CrGe2F6 (space group P-1, #2), neutral V_F defect (site 2 of 3), 36-atom cell, from the pure elements by hybrid DFT (HSE06) (remark: doubtful: it includes the strain energy of another functional's geometry) → E_f 4.8 eV